| Compound | Space group | Method | Remark | Formation enthalpy [eV atom⁻¹] |
|---|---|---|---|---|
| hexagonal Cu3Rh | P-6m2 | PBEsol | - | 0.06 |
| monoclinic AsCs8I2P | C2/m | LDA | doubtful: it includes the strain energy of another functional's geometry | -0.78 |
| rhombohedral AlCuO6Sn2 | R3 | BLYP | - | -1.70 |
| tetragonal AuPt2Sn | P4/mmm | r2SCAN+rVV10 | - | -0.22 |
| rhombohedral CdIn2O6Sn | R-3 | r2SCAN | - | -1.66 |
| rhombohedral PbSe5Sn4 | R-3m | LDA | - | -0.46 |
| tetragonal CaGeMg | P4/nmm | r2SCAN | - | -0.64 |
| trigonal HgSe2Zn | P3m1 | SCAN | doubtful: it includes the strain energy of another functional's geometry | -0.45 |
| trigonal EuMn2Sb2 | P3m1 | vdW-DF2 | - | -0.31 |
| orthorhombic MgSc2Zr | Pmmm | PET-OMat-S (machine-learned potential) | - | 0.02 |
| orthorhombic GeO8SiSr4 | F222 | r2SCAN | - | -2.98 |
| tetragonal CCuLa2Ni | P4/mmm | PET-OMat-S (machine-learned potential) | - | -0.22 |